Computed values

compound & symmetry & system & theory & remark & DOS within ~0.2 eV of E$_{F}$ [states/eV per atom] \\
\hline
La2PtO4 & I4/mmm & at 2 GPa & LAK & doubtful & 0.166 \\